Relaxed structures from a DFT study of Cu(cyclo[CH2CH2CHCHCH2CHCHCH])(hfac) adsorbed on Al/Cu-terminated η2-CuAl(001) (axes b < c < a)

They can include metastable forms and reference structures, such as a clean host or a free molecule. Learned potentials proposed many of the starting structures, and made any amorphous part.

A slab (Al72C13Cu67F6H12O2), relaxed in rev-vdW-DF2 with the first 96 atoms held:
172
Lattice="12.7364 0 0 -3.9308 11.6078 0 0 0 30" pbc="T T F"
Al 2.988 1.012 6
Al 9.356 1.012 6
Cu 0.957 2.48 6.026
Cu 7.325 2.48 6.026
Al 1.677 4.881 6
Al 8.045 4.881 6
Cu -0.354 6.35 6.026
Cu 6.015 6.35 6.026
Al 0.367 8.75 6
Al 6.735 8.75 6
Cu -1.664 10.219 6.026
Cu 4.704 10.219 6.026
Al 0.236 0.08 6.053
Al 6.604 0.08 6.053
Al -1.074 3.949 6.053
Al 5.294 3.949 6.053
Al -2.385 7.819 6.053
Al 3.984 7.819 6.053
Cu 3.058 3.192 7.314
Cu 9.426 3.192 7.314
Cu 1.748 7.061 7.314
Cu 8.116 7.061 7.314
Cu 0.438 10.931 7.314
Cu 6.806 10.931 7.314
Cu 5.284 1.789 7.399
Cu 11.652 1.789 7.399
Cu 3.973 5.659 7.399
Cu 10.341 5.659 7.399
Cu 2.663 9.528 7.399
Cu 9.031 9.528 7.399
Al 0.909 2.464 8.638
Al 7.277 2.464 8.638
Al -0.401 6.334 8.638
Al 5.967 6.334 8.638
Al -1.711 10.203 8.638
Al 4.657 10.203 8.638
Al 3.487 1.181 8.86
Al 9.855 1.181 8.86
Al 2.177 5.05 8.86
Al 8.545 5.05 8.86
Al 0.866 8.919 8.86
Al 7.235 8.919 8.86
Al 4.754 3.767 9.083
Al 11.123 3.767 9.083
Al 3.444 7.636 9.083
Al 9.812 7.636 9.083
Al 2.134 11.505 9.083
Al 8.502 11.505 9.083
Cu 1.69 0.572 10.321
Cu 8.059 0.572 10.321
Cu 0.38 4.442 10.321
Cu 6.748 4.442 10.321
Cu -0.93 8.311 10.321
Cu 5.438 8.311 10.321
Cu 2.605 3.039 10.406
Cu 8.974 3.039 10.406
Cu 1.295 6.908 10.406
Cu 7.663 6.908 10.406
Cu -0.015 10.777 10.406
Cu 6.353 10.777 10.406
Al 3.986 1.35 11.72
Al 10.354 1.35 11.72
Al 0.37 2.282 11.668
Al 6.738 2.282 11.668
Cu 4.707 3.75 11.694
Cu 11.075 3.75 11.694
Al 2.676 5.219 11.72
Al 9.044 5.219 11.72
Al -0.941 6.151 11.668
Al 5.427 6.151 11.668
Cu 3.397 7.62 11.694
Cu 9.765 7.62 11.694
Al 1.366 9.088 11.72
Al 7.734 9.088 11.72
Al -2.251 10.02 11.668
Al 4.117 10.02 11.668
Cu 2.086 11.489 11.694
Cu 8.455 11.489 11.694
Cu 1.75 0.593 12.982
Cu 8.119 0.593 12.982
Cu 0.44 4.462 12.982
Cu 6.808 4.462 12.982
Cu -0.87 8.331 12.982
Cu 5.498 8.331 12.982
Cu 2.666 3.059 13.067
Cu 9.034 3.059 13.067
Cu 1.355 6.928 13.067
Cu 7.723 6.928 13.067
Cu 0.045 10.798 13.067
Cu 6.413 10.798 13.067
Al 4.659 3.734 14.305
Al 11.028 3.734 14.305
Al 3.349 7.604 14.305
Al 9.717 7.604 14.305
Al 2.039 11.473 14.305
Al 8.407 11.473 14.305
Al 0.818 2.45 14.508
Al 7.244 2.446 14.534
Al -0.486 6.32 14.517
Al 5.887 6.317 14.542
Al 4.593 10.176 14.547
Al -1.729 10.169 14.575
Al 3.459 1.195 14.712
Al 8.5 5.045 14.746
Al 0.847 8.869 14.725
Al 7.176 8.905 14.731
Al 9.819 1.158 14.793
Al 2.118 5.028 14.829
Cu 1.286 0.42 16.026
Cu 5.48 1.861 16.036
Cu 9.167 9.576 16
Cu 11.859 1.766 16.136
Cu -0.057 4.288 16.15
Cu 6.313 4.296 16.145
Cu 10.498 5.732 16.071
Cu 4.107 5.778 16.128
Cu 2.824 9.556 16.087
Cu 7.642 0.406 16.171
Cu -1.421 8.192 16.155
Cu 4.965 8.161 16.186
Al 4.029 3.541 17.107
Al 1.391 11.29 17.134
Cu 3.376 1.175 17.187
Al 1.365 2.586 17.217
Al 10.436 3.51 17.162
Cu 8.437 4.994 17.245
Al 0.127 6.536 17.165
Cu 7.135 8.855 17.212
Cu 0.675 8.983 17.178
Cu 9.809 1.093 17.331
Al 7.776 2.6 17.288
Al 6.476 6.501 17.256
Al 5.219 10.365 17.273
Cu 2.045 5.027 17.419
Al 9.217 7.436 17.46
Al -1.41 10.433 17.48
Al 2.787 7.486 17.577
Al 8.095 11.201 17.636
Cu -0.933 8.125 18.785
O -2.146 10.426 19.086
O 9.769 7.664 19.202
C -3.487 10.728 19.425
H -0.698 5.589 19.712
C 2.767 7.75 19.683
H 3.593 8.484 19.728
H 1.547 9.501 19.694
F 1.092 1.399 19.849
H 3.243 4.357 19.845
H 1.062 3.713 19.882
C 1.534 8.445 19.997
C 1.236 4.766 20.125
C 2.53 5.16 20.069
C 8.902 8.283 20.062
C 8.594 9.597 20.13
H 4.262 6.351 20.278
C 0.468 0.301 20.389
F 7.63 6.275 20.366
C 3.178 6.474 20.437
C -0.012 5.454 20.579
C 0.336 8.046 20.575
F 11.946 0.699 20.73
H 7.815 9.864 20.847
H -0.316 8.89 20.858
C 8.272 7.295 21.016
H -0.54 4.722 21.218
C 0.085 6.773 21.358
H 3.064 6.636 21.525
F 1.128 0.05 21.552
F 9.226 6.698 21.789
H -0.877 6.901 21.876
F 7.367 7.854 21.851
H 0.841 6.661 22.154

A slab (Al72C13Cu67F6H12O2), relaxed in rev-vdW-DF2 with the first 96 atoms held:
172
Lattice="12.7364 0 0 -3.9308 11.6078 0 0 0 30" pbc="T T F"
Al 2.988 1.012 6
Al 9.356 1.012 6
Cu 0.957 2.48 6.026
Cu 7.325 2.48 6.026
Al 1.677 4.881 6
Al 8.045 4.881 6
Cu -0.354 6.35 6.026
Cu 6.015 6.35 6.026
Al 0.367 8.75 6
Al 6.735 8.75 6
Cu -1.664 10.219 6.026
Cu 4.704 10.219 6.026
Al 0.236 0.08 6.053
Al 6.604 0.08 6.053
Al -1.074 3.949 6.053
Al 5.294 3.949 6.053
Al -2.385 7.819 6.053
Al 3.984 7.819 6.053
Cu 3.058 3.192 7.314
Cu 9.426 3.192 7.314
Cu 1.748 7.061 7.314
Cu 8.116 7.061 7.314
Cu 0.438 10.931 7.314
Cu 6.806 10.931 7.314
Cu 5.284 1.789 7.399
Cu 11.652 1.789 7.399
Cu 3.973 5.659 7.399
Cu 10.341 5.659 7.399
Cu 2.663 9.528 7.399
Cu 9.031 9.528 7.399
Al 0.909 2.464 8.638
Al 7.277 2.464 8.638
Al -0.401 6.334 8.638
Al 5.967 6.334 8.638
Al -1.711 10.203 8.638
Al 4.657 10.203 8.638
Al 3.487 1.181 8.86
Al 9.855 1.181 8.86
Al 2.177 5.05 8.86
Al 8.545 5.05 8.86
Al 0.866 8.919 8.86
Al 7.235 8.919 8.86
Al 4.754 3.767 9.083
Al 11.123 3.767 9.083
Al 3.444 7.636 9.083
Al 9.812 7.636 9.083
Al 2.134 11.505 9.083
Al 8.502 11.505 9.083
Cu 1.69 0.572 10.321
Cu 8.059 0.572 10.321
Cu 0.38 4.442 10.321
Cu 6.748 4.442 10.321
Cu -0.93 8.311 10.321
Cu 5.438 8.311 10.321
Cu 2.605 3.039 10.406
Cu 8.974 3.039 10.406
Cu 1.295 6.908 10.406
Cu 7.663 6.908 10.406
Cu -0.015 10.777 10.406
Cu 6.353 10.777 10.406
Al 3.986 1.35 11.72
Al 10.354 1.35 11.72
Al 0.37 2.282 11.668
Al 6.738 2.282 11.668
Cu 4.707 3.75 11.694
Cu 11.075 3.75 11.694
Al 2.676 5.219 11.72
Al 9.044 5.219 11.72
Al -0.941 6.151 11.668
Al 5.427 6.151 11.668
Cu 3.397 7.62 11.694
Cu 9.765 7.62 11.694
Al 1.366 9.088 11.72
Al 7.734 9.088 11.72
Al -2.251 10.02 11.668
Al 4.117 10.02 11.668
Cu 2.086 11.489 11.694
Cu 8.455 11.489 11.694
Cu 1.75 0.593 12.982
Cu 8.119 0.593 12.982
Cu 0.44 4.462 12.982
Cu 6.808 4.462 12.982
Cu -0.87 8.331 12.982
Cu 5.498 8.331 12.982
Cu 2.666 3.059 13.067
Cu 9.034 3.059 13.067
Cu 1.355 6.928 13.067
Cu 7.723 6.928 13.067
Cu 0.045 10.798 13.067
Cu 6.413 10.798 13.067
Al 4.659 3.734 14.305
Al 11.028 3.734 14.305
Al 3.349 7.604 14.305
Al 9.717 7.604 14.305
Al 2.039 11.473 14.305
Al 8.407 11.473 14.305
Al 7.237 2.445 14.534
Al 0.829 2.457 14.521
Al -0.471 6.326 14.542
Al 5.889 6.316 14.534
Al -1.726 10.166 14.581
Al 4.6 10.18 14.551
Al 3.467 1.195 14.707
Al 8.5 5.043 14.748
Al 0.843 8.87 14.739
Al 7.184 8.902 14.725
Al 9.818 1.163 14.788
Al 2.141 5.031 14.753
Cu 1.291 0.435 16.024
Cu 9.171 9.577 16.001
Cu 11.857 1.769 16.133
Cu 5.479 1.864 16.056
Cu -0.074 4.279 16.142
Cu 6.309 4.298 16.144
Cu 10.494 5.736 16.076
Cu 4.112 5.78 16.108
Cu 2.824 9.556 16.08
Cu 7.638 0.408 16.161
Cu -1.409 8.18 16.188
Cu 4.965 8.165 16.166
Cu 3.382 1.175 17.18
Al 10.423 3.503 17.157
Al 4.032 3.558 17.156
Cu 2.039 5.01 17.245
Cu 8.431 4.997 17.247
Al 0.123 6.508 17.237
Al 6.478 6.513 17.24
Cu 7.117 8.881 17.2
Cu 0.695 8.955 17.209
Al 1.406 11.275 17.168
Cu 9.8 1.08 17.322
Al 1.359 2.596 17.269
Al 7.77 2.599 17.287
Al 5.16 10.355 17.314
Al 9.197 7.445 17.456
Al -1.398 10.433 17.474
Al 2.793 7.488 17.611
Al 8.081 11.217 17.618
Cu -0.92 8.139 18.84
O -2.158 10.485 19.067
O 9.738 7.72 19.186
C -3.499 10.788 19.402
H 3.824 6.816 19.705
C 3.02 7.582 19.664
H 4.672 8.954 19.701
F 1.032 1.489 19.795
H 0.968 10.276 19.759
H 1.763 5.905 20.045
C 8.876 8.344 20.045
C 3.653 8.842 20.104
C 8.582 9.661 20.118
C 0.451 0.373 20.352
F 7.618 6.334 20.375
C 1.854 6.933 20.44
C 0.434 7.444 20.586
F 11.93 0.739 20.722
H -0.262 6.625 20.821
C -0.07 8.7 20.796
H 7.81 9.933 20.84
C 0.682 10.003 20.793
C 3.256 9.851 20.908
C 8.256 7.363 21.013
H 3.982 10.657 21.053
H -0.012 10.789 21.124
H -1.096 8.75 21.183
F 1.15 0.145 21.498
H 2.184 6.789 21.493
C 1.962 10.012 21.665
F 9.22 6.783 21.784
F 7.353 7.926 21.846
H 2.002 10.973 22.198
H 1.871 9.243 22.453

A slab (Al72C13Cu67F6H12O2), relaxed in rev-vdW-DF2 with the first 96 atoms held:
172
Lattice="12.7364 0 0 -3.9308 11.6078 0 0 0 30" pbc="T T F"
Al 2.988 1.012 6
Al 9.356 1.012 6
Cu 0.957 2.48 6.026
Cu 7.325 2.48 6.026
Al 1.677 4.881 6
Al 8.045 4.881 6
Cu -0.354 6.35 6.026
Cu 6.015 6.35 6.026
Al 0.367 8.75 6
Al 6.735 8.75 6
Cu -1.664 10.219 6.026
Cu 4.704 10.219 6.026
Al 0.236 0.08 6.053
Al 6.604 0.08 6.053
Al -1.074 3.949 6.053
Al 5.294 3.949 6.053
Al -2.385 7.819 6.053
Al 3.984 7.819 6.053
Cu 3.058 3.192 7.314
Cu 9.426 3.192 7.314
Cu 1.748 7.061 7.314
Cu 8.116 7.061 7.314
Cu 0.438 10.931 7.314
Cu 6.806 10.931 7.314
Cu 5.284 1.789 7.399
Cu 11.652 1.789 7.399
Cu 3.973 5.659 7.399
Cu 10.341 5.659 7.399
Cu 2.663 9.528 7.399
Cu 9.031 9.528 7.399
Al 0.909 2.464 8.638
Al 7.277 2.464 8.638
Al -0.401 6.334 8.638
Al 5.967 6.334 8.638
Al -1.711 10.203 8.638
Al 4.657 10.203 8.638
Al 3.487 1.181 8.86
Al 9.855 1.181 8.86
Al 2.177 5.05 8.86
Al 8.545 5.05 8.86
Al 0.866 8.919 8.86
Al 7.235 8.919 8.86
Al 4.754 3.767 9.083
Al 11.123 3.767 9.083
Al 3.444 7.636 9.083
Al 9.812 7.636 9.083
Al 2.134 11.505 9.083
Al 8.502 11.505 9.083
Cu 1.69 0.572 10.321
Cu 8.059 0.572 10.321
Cu 0.38 4.442 10.321
Cu 6.748 4.442 10.321
Cu -0.93 8.311 10.321
Cu 5.438 8.311 10.321
Cu 2.605 3.039 10.406
Cu 8.974 3.039 10.406
Cu 1.295 6.908 10.406
Cu 7.663 6.908 10.406
Cu -0.015 10.777 10.406
Cu 6.353 10.777 10.406
Al 3.986 1.35 11.72
Al 10.354 1.35 11.72
Al 0.37 2.282 11.668
Al 6.738 2.282 11.668
Cu 4.707 3.75 11.694
Cu 11.075 3.75 11.694
Al 2.676 5.219 11.72
Al 9.044 5.219 11.72
Al -0.941 6.151 11.668
Al 5.427 6.151 11.668
Cu 3.397 7.62 11.694
Cu 9.765 7.62 11.694
Al 1.366 9.088 11.72
Al 7.734 9.088 11.72
Al -2.251 10.02 11.668
Al 4.117 10.02 11.668
Cu 2.086 11.489 11.694
Cu 8.455 11.489 11.694
Cu 1.75 0.593 12.982
Cu 8.119 0.593 12.982
Cu 0.44 4.462 12.982
Cu 6.808 4.462 12.982
Cu -0.87 8.331 12.982
Cu 5.498 8.331 12.982
Cu 2.666 3.059 13.067
Cu 9.034 3.059 13.067
Cu 1.355 6.928 13.067
Cu 7.723 6.928 13.067
Cu 0.045 10.798 13.067
Cu 6.413 10.798 13.067
Al 4.659 3.734 14.305
Al 11.028 3.734 14.305
Al 3.349 7.604 14.305
Al 9.717 7.604 14.305
Al 2.039 11.473 14.305
Al 8.407 11.473 14.305
Al 0.861 2.455 14.54
Al -0.468 6.318 14.528
Al -1.766 10.171 14.533
Al 7.278 2.489 14.601
Al 5.899 6.31 14.559
Al 4.611 10.152 14.592
Al 3.435 1.154 14.712
Al 9.847 1.169 14.68
Al 2.142 5.044 14.715
Al 8.48 5.068 14.782
Al 0.836 8.908 14.791
Al 7.189 8.877 14.754
Cu 7.646 0.433 16.018
Cu 5.425 1.836 15.969
Cu 11.816 1.854 16.044
Cu 1.206 0.394 16.138
Cu 4.108 5.746 16.084
Cu 10.505 5.712 16.085
Cu 9.201 9.563 16.067
Cu -0.103 4.297 16.152
Cu 6.292 4.25 16.191
Cu -1.356 8.16 16.181
Cu 4.943 8.152 16.23
Cu 2.848 9.579 16.205
Cu 9.696 1.16 17.134
Al 4.032 3.504 17.134
Al 7.705 11.237 17.11
Cu 3.304 1.15 17.179
Al 10.321 3.494 17.156
Cu 2.031 4.939 17.174
Al 9.058 7.352 17.161
Cu 7.087 8.845 17.237
Al 1.303 2.586 17.297
Cu 8.369 4.936 17.305
Al 0.142 6.527 17.267
Al 6.379 6.454 17.326
Cu 0.762 8.92 17.329
Al -1.209 10.382 17.265
Al 1.499 11.45 17.435
Al 5.066 10.375 17.467
Al 7.528 2.453 17.598
Al 2.829 7.268 17.75
Cu 2.661 9.635 18.795
O 6.039 0.33 19.043
O 4.639 10.484 19.222
C 6.84 1.45 19.374
H 0.5 4.791 19.597
F 4.859 2.807 19.667
H 4.191 6.531 19.785
C 3.135 6.858 19.788
H 0.108 8.81 19.974
C 4.877 11.565 20.011
C 8.089 1.097 20.094
H 2.78 4.767 20.11
C 0.841 5.619 20.227
F 7.209 11.058 20.214
C 6.018 2.367 20.272
C 3.103 8.202 20.408
C 2.328 5.713 20.45
F 6.711 3.486 20.619
H -1.149 6.175 20.575
H 4.104 8.618 20.572
H 8.473 1.853 20.781
C -0.098 6.388 20.802
C 2.088 9.043 20.83
C 6.065 11.341 20.918
C 0.595 8.823 20.968
H 2.444 9.96 21.316
F 5.612 1.777 21.426
H 2.518 5.767 21.541
H 0.188 9.705 21.484
F 10.278 0.791 21.708
C 0.173 7.54 21.727
F 5.858 10.265 21.73
H -0.738 7.755 22.304
H 0.96 7.276 22.454
